rev-vdW-DF2 predicts that solid Al(C9H19N)(C3HF6O)3 (C9H19N has SMILES CC1(C)CCCC(C)(C)N1, C3HF6O has SMILES [O-]C(C(F)(F)F)C(F)(F)F) (molecular solid, P21/c, 4 f.u. per primitive cell, assumed isostructural with the indium analogue) has an average length of the Al–O bonds of 1.746 Å, an average length of the Al–N bonds of 2.004 Å, a shortest intermolecular fluorine–hydrogen contact distance of 2.27 Å, a shortest intermolecular F···F distance of 2.88 Å and a shortest intermolecular fluorine–carbon contact distance of 3.27 Å.
rev-vdW-DF2 predicts that solid Al2(dmae)2(Me)4 (molecular crystal, space group Pccn, 4 formula units per primitive cell, hypothetical packing copied from the In analogue) has an average length of the Al–O bonds of 1.910 Å, an average length of the Al–C bonds of 1.996 Å, an average length of the Al–N bonds of 2.273 Å, a shortest intermolecular H···H distance of 2.20 Å, a shortest intermolecular carbon–hydrogen contact distance of 2.90 Å and a shortest intermolecular C···C distance of 3.74 Å.
rev-vdW-DF2 predicts that solid Al(C7H9O2)3 (C7H9O2 has SMILES CC(=O)C1=C([O-])CCC1) (molecular crystal, sp. gr. P21/c, Z(primitive) = 4) has an average length of the Al–O bonds of 1.905 Å, a shortest intermolecular carbon–hydrogen contact distance of 2.50 Å, a shortest intermolecular oxygen–hydrogen contact distance of 2.31 Å and a shortest intermolecular H···H distance of 2.13 Å.
rev-vdW-DF2 gives solid Al2(C12H26N2O2)2(Me)2 (C12H26N2O2 has SMILES CN(C)CCN(CC(C)(C)[O-])CC(C)(C)[O-]) (molecular crystal, space group P21/c, 2 formula units per primitive cell) an average length of the Al–O bonds of 1.850 Å, an average length of the Al–C bonds of 1.983 Å, an average length of the Al–N bonds of 2.275 Å, a shortest intermolecular H···H distance of 2.15 Å, a shortest intermolecular nitrogen–hydrogen contact distance of 2.70 Å and a shortest intermolecular carbon–hydrogen contact distance of 2.88 Å.
rev-vdW-DF2 gives solid Al2Cu2(OtBu)8 (molecular crystal, space group P-1, Z = 1 in the primitive cell) (remark: the crystal's bond lengths may be wrong, to judge by measurements) an average length of the Al–O bonds of 1.778 Å, an average length of the Cu–O bonds of 1.882 Å, a mean Cu-Cu bond length of 2.579 Å, a shortest intermolecular C···C distance of 3.36 Å, a shortest intermolecular carbon–hydrogen contact distance of 2.84 Å and a shortest intermolecular H···H distance of 2.28 Å.